Ti at the (210)[001] Σ5 STGB of bcc W (sitting substitutionally on W positions, solute excess counted as 1.11 solute atoms per nm²) was studied in r²SCAN + Landauer transport (remark: this method missed its lab check on pure metals' clean boundaries; may not be converged), where its specific resistance added to the clean boundary's equals 0.070 fΩ m², its specific resistance equals 1.49 fΩ m², its mean electron reflection probability equals 55.9 % and its Landauer conductance per area equals 0.3756 ×10¹⁵ S/m².
Within PBEsol + Landauer transport, Ru at the Σ3 (111)[1-10] symmetric tilt grain boundary (coherent twin) in fcc Ir (substituting for Ir, 3.12 solute atoms per nm²) (remark: the same calculation in r2SCAN missed its lab check on pure metals' clean boundaries; the solute hardly binds there; the solute's site lies off the boundary plane; may not be converged) is found to have a specific resistance added to the clean boundary's of 0.0191 fΩ m², a specific resistance of 0.116 fΩ m², a mean electron reflection probability of 18.1 % and a Landauer conductance per area of 1.568 ×10¹⁵ S/m².